First-principles data

CoIn3Ni4 in P4/mmm was studied in r2SCAN, where its magnetic moment per atom equals 0.34 μB/atom. monoclinic C12F8AuN5O3 in C2, monoclinic was studied in rVV10, where its D_calc equals 2.648 g/cm3, its mean nearest-neighbour (NN) spacing equals 1.329 angstrom, its lattice constant a equals 20.19 angstrom, its cell parameter along the b axis equals 7.308 angstrom, its unit-cell parameter c equals 5.212 angstrom and its β (conventional cell) equals 94.56 °. Within r²SCAN+D3(BJ), triclinic CH3N3O2Se in P-1, triclinic is found to have a calculated VBM–CBM gap of 3.86 eV. orthorhombic V2Pt3 in Immm, orthorhombic ((100) plane strained biaxially by +1.5%) was studied in OFR2, where its density of states N(E) averaged over approximately EF ± 0.2 eV equals 0.829 states/eV per atom. Within SevenNet-l3i5 (machine-learned potential), orthorhombic Ca2SrCuO4 in Cmmm, orthorhombic is found to have a cell volume per atom of 14.7 Å3/atom. Within HSE06, Ca2CoTeO6 in P21/c (spins alternating (001) planes) is found to have a magnetic moment per atom of 0.00 μB/atom. Within HISS, monoclinic C6FI2N3O6 in C2, monoclinic (remark: doubtful) is found to have a mh* (harmonic average over directions) of 8.543 m₀. Within r2SCAN, tetragonal Cd2HgSe3 in I4/mmm, tetragonal is found to have an E_form of -0.46 eV/atom.